Ga4Cu3RuY2 [No. 115]; DFT (r2SCAN); shortest Cu–Ga bond length 2.39 angstrom; shortest Ru–Ga bond length 2.45 angstrom; shortest Y–Cu bond length 3.09 angstrom
ThBiSb [P4/nmm]; r²SCAN+rVV10; mean Bader charge on thorium atoms 1.74 e; mean Bader charge on bismuth atoms -0.47 e; mean Bader charge on antimony atoms -1.27 e